r²SCAN+SOC predicts that cubic TiNbMoCu in F-43m ((001)-plane biaxial strain: +1%) has a volume of 15.6 A^3/atom. HSE06 gives rhombohedral In3Ga2P3Sb2 in R3m (+3% axial strain in the [1-100] direction) an energy difference ΔE with respect to the unstrained lattice of 5.051 meV/atom and a tension-positive uniaxial stress of 2.115 GPa. r²SCAN gives CaRhAl4Si2 in P4/mmm (remark: without LO-TO splitting) a highest-frequency Γ mode without LO–TO splitting of 447 cm-1. PBEsol gives hexagonal Ti4AuC2S in P-6m2 a volume of 12.8 A^3/atom.